| Crystal | System | Functional | Remark | Energy relative to F on the surface [eV] |
|---|---|---|---|---|
| fluorine interstitial in the subsurface region of NiSi₂(111) (Si-terminated) | the most weakly bound atom of an adsorbed layer of 9.8 F atoms/nm² (5 per cell), with the others left on the surface, most stable site up to 2.58 Å deep | rev-vdW-DF2 | this method missed its lab check on pure metals; reference state: metastable, as a structure with another adatom moved lies lower | 2.23 |
| subsurface interstitial F under the N-terminated ε-TaN(10-11) surface | the most weakly bound atom of an adsorbed layer of 9.5 F atoms/nm² (8 per cell), with the others left on the surface, most stable site up to 2.15 Å deep | r²SCAN+rVV10 on rescaled rev-vdW-DF2 geometries | the same calculation in rev-vdW-DF2 missed its lab check on pure metals; metastable, as a structure with another adatom moved lies lower | 3.00 |
| fluorine interstitial in the subsurface region of ScSi(010) (Sc-terminated) | axes c < a < b, the most weakly bound atom of an adsorbed layer of 10.3 F atoms/nm² (6 per cell), with the others left on the surface, most stable site up to 2.15 Å deep | RPBE on rescaled rev-vdW-DF2 geometries | the same calculation in rev-vdW-DF2 missed its lab check on pure metals; metastable, as a structure with another adatom moved lies lower | 1.03 |